Computed values

Formula, Symmetry, Method, Remark, Computed band gap Eg [eV]
C17H13NO4Ti, P21, DFT-HSE06, -, 3.61
potassium thallium bismuth chloride K2TlBiCl6, R3, DFT-HSE06, -, 3.92
Sn3GeO5, P21, DFT-HSE06, -, 2.32
FeRh2Al8 intermetallic, Immm, DFT-r2SCAN, -, 0.00
WO5As, C2/c, DFT-HSE06, -, 1.08
KEuS2, R-3m, r2SCAN+rVV10, -, 0.00
W2TiTe2Se4, P3m1, DFT-HSE06, -, 0.00
NdPrGeI2, P3m1, DFT-HSE06, 4f levels left out, 0.41
CdGeBi2, I-42d, DFT-HSE06, -, 0.00
BaPtZnIn intermetallic, R3m, DFT-r2SCAN, -, 0.00
TmFe4Si2, Pnnm, DFT-r2SCAN, 4f levels left out, 0.00
strontium platinum iodide Sr2PtI, P21/m, DFT-HSE06, -, 0.00
ordered In0.75Al0.25As, P-43m, DFT-HSE06, -, 1.04
Ba3SeS2, C2/c, r2SCAN+rVV10, -, 2.39
thallium copper fluoride Tl3CuF6, R-3m, DFT-HSE06, -, 1.75
SrGa3CmO7, Cmm2, DFT-r2SCAN, -, 3.23
LiPb2CeS4, P2/m, DFT-HSE06, -, 2.20
barium manganese bismuth fluoride BaMnBiF, P4/nmm, DFT-HSE06, -, 1.42
Pr2NiO4, I4/mmm, DFT-HSE06, 4f levels left out, 2.39
La2ScVO6, P21/c, DFT-HSE06, -, 2.88
calcium platinum oxide Ca2Pt3O8, R-3m, DFT-HSE06, -, 2.91
C9H7Br2NO2, Cc, DFT-HSE06, -, 4.39
Sr4CoMn2O9, P1, DFT-HSE06, -, 3.52
thallium strontium tin oxide Tl2SrSnO6, R3, DFT-HSE06, -, 1.49